## Ti13Sn8N7 (space group R3m)
r²SCAN results
density: 6.66 g/cm³
energy above competing phases: 38 meV/atom
cohesive energy: 5.41 eV/atom
states at Fermi level: 0.71 per eV per atom

## InGaZrSn4O13 (space group C2/m)
HSE results
volume: 13 Å³ per atom

## TiAuAl2 (space group P4/mmm), (111) surface
r²SCAN results
surface energy: 1.6 J/m²

## Zn5Re2N8 (space group P-4)
HSE results
computed least direct gap: 2.46 eV
density: 6.93 g/cm³